DFT results

[SCAN+rVV10] Li2InBS4 (Aem2) (remark: doubtful: it includes the strain energy of another functional's geometry): energy relative to the I-4 order = 34.96 meV/atom
[DFT (LDA)] InTe (Pm-3m): density of states within about 0.2 eV of the Fermi level = 0.650 states/eV per atom, mean Fermi velocity = 7.844 10⁵ m/s
[DFT-PBEsol] MnF3 (Pm-3m), ferromagnetic: net moment = 1.00 μB per atom
[PET-OMat-S (machine-learned potential)] Sr2Fe4GeP3 (Amm2), under +0.75% shear between [100] and [010]: energy relative to the unstrained cell = 0.200 meV/atom, shear stress = 0.541 GPa